Computed values

RPBE run on CuAl [C2/m, #12], Al on Cu's site paired with one Cu vacancy, cell with β = 125° (remark: the same calculation in r2SCAN missed its lab check on diffusion in compounds; a lower path may exist) finished: migration barrier (along a) = 1.23 eV, activation energy of diffusion, formation plus migration (along a, stoichiometric crystal at 300 °C) = 1.90 eV, migration barrier counted from the lowest metastable state on its path (along a) = 1.16 eV, migration barrier (along b) = 1.19 eV, activation energy of diffusion, formation plus migration (along b, stoichiometric crystal at 300 °C) = 1.86 eV, migration barrier counted from the lowest metastable state on its path (along b) = 1.07 eV
r2SCAN meta-GGA run on diffusion of the Si self-interstitial in bulk MnP-type NiSi (remark: not checked against measurements; the defect's lowest form includes an antisite, and might come apart) finished: migration barrier = 1.15 eV